Computed values

| crystal | system | method | remark | result |
|---|---|---|---|---|
| amorphous In-Zn-O with In:Zn = 1:1 | O atom (of a hydroxyl; neighbours Zn at 1.90 Å (which has 4 O), Zn at 2.03 Å (4 O), In at 2.35 Å (5 O); H at 1.002 Å; 1.0 Å from the defect) at interstitial H (charge +1; as a hydroxyl; nearest metals Zn at 2.5 Å, Zn at 2.5 Å, In at 2.7 Å, In at 3.0 Å and In at 3.0 Å) | LAK ΔSCF on r²SCAN geometries | a learned potential made the glass; without the cell's charged background, about 0.2 eV higher per unit of positive charge | core-level O 1s binding-energy shift (relative to its element's mean in the defect-free film) 1.92 eV |
| amorphous Al2O3 on an amorphous InGa3Zn2O8 substrate | O atom (bonded to 1 O at 1.48 Å and 2 In at 2.07 to 2.44 Å; 2.8 Å from the defect's centre; 5.8 Å into the amorphous InGa3Zn2O8 from the other interface) at interstitial O (charge 0; 6.4 Å into the amorphous InGa3Zn2O8 from the interface) in a stack | HSE06 ΔSCF | atoms' shifts narrowly missed their lab check; one small model of the interface; includes a wider rearrangement of the stack; atoms move off their sites | core-level O 1s binding-energy shift (relative to the mean line inside the amorphous InGa3Zn2O8 without the defect) 1.56 eV |
| amorphous In-Ga-O with In:Ga = 1:1 | O atom (neighbours Ga at 1.89 Å (which has 4 O), Ga at 1.93 Å (4 O), Ga at 1.97 Å (5 O); 2.45 Å from the defect) at an O vacancy holding two H (charge 0; as two H on metals; the missing O was bonded to 3 Ga; nearest metals Ga at 1.6 Å, Ga at 2.1 Å, Ga at 2.4 Å, In at 3.3 Å and Ga at 3.4 Å) | r²SCAN ΔSCF | not checked against measurements; a learned potential made the glass; includes a lasting rearrangement of the glass | core-level O 1s binding-energy shift (relative to its element's mean in the defect-free film) 1.01 eV |
| monoclinic HfO2(001)/amorphous SiO2 stack | O atom (bonded to 2 Si at 1.63 to 1.98 Å and 1 Hf at 2.16 Å; 2.5 Å from the defect's centre; 0.7 Å into the amorphous SiO2 from the interface) at interstitial H (charge -1; 3.1 Å into the amorphous SiO2 from the interface) in a stack | r²SCAN ΔSCF on HSE06 geometries | atoms' shifts narrowly missed their lab check; one small model of the interface | core-level O 1s binding-energy shift (relative to the same atom without the defect) 0.46 eV |
| amorphous In-Ga-Zn oxide (In:Ga:Zn = 1:2:1) | O atom (neighbours Ga at 1.83 Å (which has 4 O), Ga at 1.86 Å (4 O), In at 2.14 Å (6 O)), defect-free, quenched sample 6 | HSE06 ΔSCF on r²SCAN geometries | not checked against measurements; a learned potential made the glass | core-level O 1s binding-energy shift (relative to its element's mean in the defect-free film) -0.08 eV |
| clean Cu(111) | O atom (in C4CoO4; bonded to C; O-C 1.16 Å; one of 6 alike) of reacted Co2(CO)8 (split into 2 × C4CoO4 (on Cu)), coverage 1.14 per nm² | PBEsol ΔSCF on r²SCAN+rVV10 geometries | not checked against measurements; other products may be lower | core-level O 1s binding-energy shift (relative to O bonded to C in gaseous Co2(CO)8, a mean over 6 such atoms, after adding the adsorbate-free surface's work function) -3.26 eV |
| C-type (bixbyite) In2O3(111) without adsorbates | O atom (bonded to C, and to In of the surface) of intact adsorbed acetic acid, coverage 0.56 per nm² | r²SCAN ΔSCF on r²SCAN+rVV10 geometries | not checked against measurements; at best metastable, as a reacted form is lower | core-level O 1s binding-energy shift (relative to O bonded to C in gaseous AcOH) -3.00 eV; initial-state part of the O 1s shift (relative to O bonded to C in gaseous AcOH) -0.77 eV; final-state (screening) part of the O 1s shift (relative to O bonded to C in gaseous AcOH) -2.23 eV |
| chlorine-passivated Si0.5Ge0.5(100)-2×1 surface (one Cl on each dimer atom) | O atom (bonded to 2 Si of the surface; O-surface Si 1.62 to 1.64 Å) of reacted O3 (split into 2 × O (on Si) and O (on Ge and Si)), coverage 0.82 per nm² | PBEsol ΔSCF on r²SCAN+rVV10 geometries | not checked against measurements; one random arrangement of the alloy; other products may be lower | core-level O 1s binding-energy shift (relative to O bonded to O in gaseous O3) -4.60 eV |